Formula & System & Method & Remark & Result \\
\hline
vacuum-separated Hf$_{0.5}$Zr$_{0.5}$O$_2$ ($\bar{1}$11) slab containing 6 cation layers and constructed from the monoclinic structure (space group P21/c) & Hf and Zr in alternate planes, bare, doped with 1 La for Hf and 1 interstitial H per 44 Å² cell, dopants in the second cation layer & one-shot HSE06 on r2SCAN+rVV10 orbitals and geometries & not checked against measurements & dissolution energy of hexagonal La$_2$O$_3$ together with H$_2$O (displaced host cations form monoclinic HfO$_2$) 0.945 eV per La \\
freestanding (101)-oriented tetragonal ZrO$_2$ (P42/nmc) thin film with a thickness of 6 cation layers & planes indexed in a 3.6 × 3.6 × 5.2 Å lattice, bare surfaces, 2 lanthanum replacing zirconium and 1 oxygen vacancy per 45 Å² cell, dopants in the middle of the film & one-shot HSE06 on r2SCAN+rVV10 orbitals and geometries & not checked against measurements; the doped film is only metastable & La solution energy with hexagonal La$_2$O$_3$ as reactant and monoclinic ZrO$_2$ as product -0.01 eV per La \\
vacuum-separated HfO$_2$ ($\bar{1}$11) slab containing 6 cation layers and constructed from the monoclinic structure (space group P21/c) & bare, doped with 1 La for Hf and 1 F for O per 44 Å² cell, dopants in the second cation layer & PBEsol on r2SCAN+rVV10 geometries & not checked against measurements & solution energy (taking up hexagonal La2O3 and HF and giving off monoclinic HfO2 and H2O) 0.179 eV per La; E$_{vac}$ offset change vs. undoped film (dopant-side face − far face) 0.44 eV \\